Computed values

Task: estimate the HSE06 result for interstitial Ti in 4H-SiC in P63mc (net spin 0 μB at charge +4 and 1 μB at charge +3) (remark: an unsure charge correction; such values missed their lab check).
Answer: relaxation energy (charge +4, from the geometry of charge +3) 0.45 eV, Huang Rhys factor (charge +4, from the geometry of charge +3) 8.2, effective phonon energy (charge +4, along the +4/+3 configuration coordinate) 48 meV, relaxation energy (charge +3, from the geometry of charge +4) 0.47 eV, Huang Rhys factor (charge +3, from the geometry of charge +4) 8.4 and effective phonon energy (charge +3, along the +4/+3 configuration coordinate) 49 meV

Q: What does HSE06 on r2SCAN geometries give for an O atom (bonded to 2 In and 1 Ga; 3.68 Å from the defect) at an O vacancy holding one H (charge +1; as H on metal; the missing O was bonded to 2 In and 2 Ga; nearest metals In at 2.2 Å, Ga at 2.4 Å, Ga at 2.4 Å, In at 2.8 Å and Ga at 3.4 Å) in In-Ga-O in the amorphous phase (In:Ga at. ratio 1:1) (remark: such values missed their lab check; a learned potential made the glass)?
A: The quadrupole coupling C_Q of ¹⁷O is 4.83 MHz.

Q: What does r2SCAN+rVV10 give for a C atom (bonded to 2 C and N) of intact adsorbed aniline on pristine Cu(111) (areal coverage of 1.14 per square nanometer)?
A: The bond length C-C is 1.40 Å, the bond length C-N is 1.41 Å and the height above the adsorbate-free surface's top heavy atom is 2.6 Å.

Task: estimate the r2SCAN-D4//ωB97X-D3(BJ) result for e + H3PO3 → OH + HOPHO+ + 2e (dissociative ionization, gas phase) (parent molecule: phosphonic acid) (remark: not checked against measurements).
Answer: thermochemical threshold energy at 0 K 13.21 eV

Task: estimate the r2SCAN+rVV10 result for Hf0.5Zr0.5O2 with the monoclinic P21/c structure, Lu acceptors on 18.8% of the cation sublattice, O-site vacancies (4.69%) providing charge compensation (zero stress, one Hf13Zr13Lu6O61 special quasirandom structure (SQS)) (remark: not checked against measurements; the monoclinic phase is strongly distorted).
Answer: calculated band gap (counting any defect levels) 4.04 eV

Task: estimate the ωB97M-V//ωB97X-D3(BJ) result for gaseous 4-MeC6H4NH2 (name: 4-methylaniline).
Answer: vertical ionization energy 7.65 eV and adiabatic ionization energy 7.29 eV

Q: What does LAK ΔSCF on r2SCAN geometries give for the nearest metal to an H on metal at interstitial H (charge -1) in In-Ga-O in the amorphous phase (In:Ga at. ratio 1:5) (remark: not checked against measurements; a learned potential made the glass; some sites include a lasting rearrangement of the glass; most sites probably have a lower form)?
A: The scatter (1σ) of the core-level Ga 2p binding-energy shift (over 8 sites where that is Ga) is 0.11 eV.

Q: What does r2SCAN+rVV10 give for the band of the bend of OH bonded to Si (the highest in wavenumber of 3 such; one mode per cell) at the reacting site before the step O-H* + SiMe3Cl → O-SiMe3* + HCl on amorphous SiO2 with 4.1 OH per nm² (1.5 nm² cell) (remark: such values missed their lab check in r2SCAN+rVV10; one small patch, and a learned potential made the glass)?
A: The harmonic wavenumber is 1084 cm-1.

Task: estimate the LAK on r2SCAN geometries result for a Zn atom (bonded to 4 O at 1.96 to 2.04 Å) in amorphous InGaZnO4 with a low mass density of 5.53 g cm⁻³ (no defects, quench #4) (remark: such values missed their lab check; a learned potential made the glass).
Answer: quadrupole coupling C_Q of ⁶⁷Zn -11.1 MHz

Q: What does DD-PBE0 give for H interstitial in amorphous In-Zn-O (In:Zn = 1:3) (remark: a learned potential made the glass; not checked against measurements)?
A: The standard deviation over samples of the transition level (+1/-1, between each charge's most stable site, counting only the hydride at -1) is 0.10 eV.

Q: What does r²SCAN give for ZrO2 with the monoclinic P21/c structure, Ca acceptors on 3.12% of the cation sublattice, O-site vacancies (1.56%) providing charge compensation (epitaxially strained to the (001) plane of the polar phase at -2% biaxial strain, in its own lowest-energy orientation, single Zr31CaO63 SQS) (remark: not checked against measurements)?
A: The shortest edge of the pseudocubic cell is 4.974 Å, the middle edge of the pseudocubic cell is 5.182 Å and the longest edge of the pseudocubic cell is 5.410 Å.

Q: What does scalar-relativistic CCSD(T) give for an isolated pair of neutral Be and P atoms (lowest electronic state found, head-on collision, by centre-of-mass energy) (remark: not checked against measurements)?
A: The distance of closest approach (at 1000 eV) is 0.2498 Å and the distance of closest approach (at 3000 eV) is 0.1324 Å.

Q: What does B3LYP-D4/C-PCM with no outer waters give for aqueous HCN (singlet, protonated at C; ligand, in any protonation state: cyanide)?
A: The zero-point energy is 43.0 kJ/mol.

Task: estimate the PBEsol on rescaled r2SCAN geometries result for a N interstitial defect in TaC in Fm-3m, No. 225 (most favorable site, N 1-fold coordinated to C, μ_N referenced to NH3 consumed and H2 formed) (remark: not checked against measurements).
Answer: solution energy (without zero-point energy) 5.12 eV and solution energy (with zero-point energy from r2SCAN) 4.75 eV

Q: What does r2SCAN+rVV10 give for the reaction Ru(CO)2* + CO(g) → Ru(CO)3* at the added Ru atom (originally bonded to 3 Ru) on Ru(0001) with an adatom (1.57 nm² slab cell) (remark: not checked against measurements; a state may be metastable; its electronic state is in doubt)?
A: The reaction energy of the ligand's uptake is -2.11 eV.

Task: estimate the rev-vdW-DF2 result for the reaction AlCl* → Al* + Cl* on Al-terminated θ-CuAl2(001).
Answer: Al-Cl distance in the transition state (breaking bond) 3.68 Å, magnitude of the transition state's imaginary frequency (rigid slab) 37 cm-1, net Bader charge on the adsorbate in the transition state -0.71 e and zero-point correction to the forward barrier 0.00 eV

Task: estimate the ωB97M-V//ωB97X-D3(BJ) result for the gas-phase dissociative ionization e⁻ + SnCl2(py) → SnCl2⁺ + pyridine + 2 e⁻ (py: pyridine) (remark: not checked against measurements).
Answer: thermochemical threshold energy at 0 K 10.95 eV

Task: estimate the RPBE result for the (112) twin boundary of NiSi in its MnP-type structure (remark: not checked against measurements).
Answer: work of separation 2.10 J/m²

Task: estimate the r2SCAN+rVV10 result for ZrO2:Sc,F (P21/c monoclinic) with 6.25% cation-site Sc and 3.12% anion-site F (zero stress, one Zr30Sc2O62F2 special quasirandom structure (SQS)).
Answer: effective coordination number of F 2.9 and mean bond length of F 2.191 Å

Task: estimate the RPBE + harmonic transition-state theory on rescaled rev-vdW-DF2 geometries and vibrations result for outward diffusion of O at the ferromagnetic Ni(111) surface (2.1 O nm⁻², initial state: lowest-energy site 2.15–4.3 Å deep, final state: lowest-energy site ≤ 2.15 Å deep).
Answer: log10 of the rate constant in s⁻¹ (200 °C) 0.9, log10 of the rate constant in s⁻¹ (300 °C) 3.0 and log10 of the rate constant in s⁻¹ (400 °C) 4.4

Q: What does harmonic transition-state theory on RPBE//rev-vdW-DF2 give for the decomposition of adsorbed SiHN(C(CH3)(NCH(CH3)2))(CH(CH3)2) to adsorbed SiN(C(CH3)(NCH(CH3)2))(CH(CH3)2) and an adsorbed hydrogen atom on the Ni termination of δ-Ni2Si(100) (indexed with b < a < c) (remark: the surface itself rearranges)?
A: The log10 of the forward rate constant in s⁻¹ (200 °C) is 13.0, the log10 of the forward rate constant in s⁻¹ (300 °C) is 13.1, the log10 of the forward rate constant in s⁻¹ (400 °C) is 13.1 and the log10 of the backward rate constant in s⁻¹ (300 °C, per site at unit coverages) is 7.9.

Q: What does LDA give for zinc- and hafnium-codoped wurtzite GaN, with 25% and 25% of cation sites occupied, respectively (cell relaxed to zero stress, single Ga24Zn12Hf12N48 SQS, lowest-energy polarization inversion path found with no imposed uniformity, 48 f.u.) (remark: not checked against measurements)?
A: The switching barrier is 76.0 meV per formula unit.

Q: What does LDA on r2SCAN+rVV10 geometries give for a free-standing (100) film of 6 cation layers cut from polar orthorhombic (Pca21) ZrO2 (polar axis c, with 1 × (O added as a peroxide) on each face per 26 Å² cell) (remark: not checked against measurements; it may have no barrier to the lower form; only metastable)?
A: The surface energy (mean of both faces, relative to the crystal and free O2 at 0 K) is 1.48 J/m², the energy relative to the bulk monoclinic (P21/c) phase and free O2 at 0 K is 435.8 meV per cation, the energy change from the bare film (per O added as a peroxide, taking up O2, negative if favorable) is -0.417 eV and the magnitude of the difference between its faces' vacuum levels is 0.00 eV.

Task: estimate the LDA result for La-doped wurtzite AlN with La on 8.33% of cation sites ((0001) film, biaxial strain ε = 0%, one Al44La4N48 quasirandom cell, lowest-lying unconstrained +P to −P path found, 48 f.u.) (remark: not checked against measurements).
Answer: switching barrier 62.9 meV per formula unit